DFT results

## amorphous B-Si-O (cation ratio B:Si = 60:40)
r2SCAN results
remark: a learned potential made the glass
static relative permittivity ε<sub>r</sub>: 3.584